MoSe2 (0001)/PtAs2 (110) interface by r2SCAN+rVV10 with HSE06 band edges → CBO (MoSe2 relative to PtAs2) 0.591 eV
F-43m CdSe(110) on P3221 SiO2(01-11) by r2SCAN+rVV10 with HSE06 band edges → CBO (CdSe relative to SiO2) -3.14 eV
PtAs2 (110)/cubic GeTe (110) interface, lattice match 2 by r2SCAN+rVV10 with HSE06 band edges → CBO (PtAs2 relative to GeTe) -0.239 eV
KLaTe2 (11-20)/trigonal SiO2 (10-11) interface, lattice match 3 by r2SCAN+rVV10 with HSE06 band edges → CBO (KLaTe2 relative to SiO2) -2.26 eV
PtAs2 (100)/Ba3P4 (110) interface by r2SCAN+rVV10 with HSE06 band edges → CBO (PtAs2 relative to Ba3P4) 0.0531 eV